compound	symmetry	case	theory	result
TiV₂Tc₂	I4/mmm	(110)-oriented surface	r²SCAN	work function 4.61 eV
Zn₃BN₃	P6₃/mmc	-	r²SCAN	calculated band gap 0.56 eV
CuZn₂AlS₄	Pc	(010)-oriented surface	the study of adsorption in HSE06+D4 (starting from r²SCAN's structures)	adsorption energy of CO by HSE06+D4 -0.61 eV
CaAl2Se4	I-4	-	r²SCAN+rVV10	shear modulus 16 GPa; Young's modulus 41 GPa
LTA-type zeolite SiO₂	-	-	r²SCAN	hole self-trapping energy 0.70 eV; depth of the self-trapped hole's level 2.00 eV
AgAu3Sc4O8	R-3m	(20-25) surface	GGA-PBEsol	surface energy 1.06 J/m2
BaPdSi	P2₁3	-	GGA-PBEsol	shear modulus 26 GPa; Young's modulus 69 GPa
WO₃	R3c	-	r²SCAN	shear modulus 28 GPa; Young's modulus 69 GPa
Ge₃As₂Te₆	R-3m	-	vdW-DF3-opt2	net moment 0.00 μB/atom
Pt2Cu3Bi2Sb4	P-3m1	(0001) surface	r²SCAN+D4	surface energy 0.37 J/m2
Hf₃AlBiN₂	Pmma	-	r²SCAN	density 11.63 g/cm³; energy above competing phases 200 meV/atom; cohesive energy 5.98 eV/atom; states at Fermi level 0.37 per eV per atom
AlIrCl₆	C2/c	-	r²SCAN+rVV10	energy of formation -1.26 eV/atom
Ca₁₆Si₇PoO₃₂	Pm	-	PBE0	volume 14.0 Å³/atom
Sc₂TlB₃	P-6m2	-	r²SCAN	energy of formation -0.68 eV/atom
Tl₈HfTi₃O₂₀	Pm	-	HSE	calculated band gap 1.80 eV
CsInS₂	C2	-	r²SCAN+rVV10	net moment 0.00 μB/atom